| Crystal | Symmetry | System | Functional | Remark | Defect–dislocation binding energy for q = 0, positive for attraction [eV] | Defect–dislocation binding energy for q = +1, positive for attraction [eV] |
|---|---|---|---|---|---|---|
| hexagonal SiC (silicon carbide) | P6₃mc, no. 186 | Si_C at the C core of the basal-plane 90° Shockley partial dislocation, 4H polytype, Burgers vector 1/3⟨1-100⟩, line along ⟨11-20⟩, glide plane (0001), core structure: glide set, with the single-period reconstruction, one defect per 12.3 Å of line | r²SCAN | this method missed its lab check in Si; the clean core has a lower form, which was corrected for | 2.45 | 2.96 |